1. N_O defect near the interface between amorphous HfO$_{2}$ and the amorphous InGaZn$_{4}$O$_{7}$ beneath it, d$_{int}$ = 2.7 Å (in a-InGaZn$_{4}$O$_{7}$, from interface #1): HISS (remark: one site in one model; the glass itself may hold the carrier; includes a wider rearrangement of the stack; an unsure charge correction; its depth differs with its charge; the same calculation in HSE06 missed its lab check) E$_{t}$ − E$_{v}$ (+4/0), a-InGaZn$_{4}$O$_{7}$ 2.79 eV, E$_{t}$ − E$_{v}$ (+4/-1), a-InGaZn$_{4}$O$_{7}$ 2.75 eV
2. C (space group Fd-3m), As on C's site next to interstitial C, charge +2, spin 1/2, about Cs symmetry, nucleus: C with 4 C at 1.48 to 1.58 Å, 2.2 Å from the atom with the most spin, mean of 2 alike: r2SCAN on HSE06 geometries (remark: in a test radical the isotropic part was over 25% off the all-electron value) isotropic HFCC for ¹³C 27.0 MHz, dipolar ¹³C hyperfine coupling constant T (A∥ = a$_{iso}$ + 2T) 2.54 MHz